Computed values

Compound & Space group & Case & Functional & Result \\
\hline
Ba₄AgZn intermetallic & No. 123 & Pd dopant on an Ag site, 25% Pd substitution & HISS & near-Fermi-level density of states (DOS, window half-width ≈ 0.4 eV) 0.903 states/eV per atom \\
Sc3Ru3Ge2Si & P-62m & neutral Sc vacancy, 27-atom cell & r2SCAN meta-GGA & near-Fermi-level density of states (DOS, window half-width ≈ 0.4 eV) 0.433 states/eV per atom \\
Ta₃W₂Mo₄ intermetallic & No. 164 & Ti dopant on a Ta site (14-fold site), 1-in-12 replacement & r²SCAN+SOC & near-Fermi-level density of states (DOS, window half-width ≈ 0.4 eV) 0.520 states/eV per atom \\
Sc₅Sn₃ intermetallic & No. 193 & - & DFT (PBEsol) & near-Fermi-level density of states (DOS, window half-width ≈ 0.4 eV) 0.771 states/eV per atom \\
palladium silicide (Pd₅Si) & No. 63 & neutral Si vacancy defect, cell size N_atoms = 36 & r²SCAN+D3(BJ) & near-Fermi-level density of states (DOS, window half-width ≈ 0.4 eV) 0.723 states/eV per atom \\
Ca₂Zn₂SiGe & No. 187 & neutral Ca vacancy defect, cell size N_atoms = 24 & HISS & near-Fermi-level density of states (DOS, window half-width ≈ 0.4 eV) 0.340 states/eV per atom \\
calcium platinum bismuth phosphide (CaPt₇Bi₂P₂) & No. 139 & - & HSEsol & near-Fermi-level density of states (DOS, window half-width ≈ 0.4 eV) 0.289 states/eV per atom \\
RuCo₆ intermetallic & No. 166 & Fe dopant on a Co site (site 3 of 3), 16.7% Fe substitution & DFT (PBEsol) & near-Fermi-level density of states (DOS, window half-width ≈ 0.4 eV) 1.303 states/eV per atom; spin polarization around the Fermi energy -34.08 %; net spin magnetic moment per cell 9.891 μ_B; highest spin magnetic moment among all atomic sites 2.455 μ_B \\